Simulation summary

Within r2SCAN+rVV10//rev-vdW-DF2 in VASP, A15 Mo3Si [Pm-3n] is found to have an energy of formation of -0.34 eV per atom. Experiment gives Mo3Si (Pm-3n) a formation enthalpy of -116.5 kJ/mol (cubic).
hexagonal zirconium monophosphide was studied in rev-vdW-DF2 (remark: not checked against measurements), where its energy of formation (from solid Zr and black phosphorus) equals -1.46 eV per atom.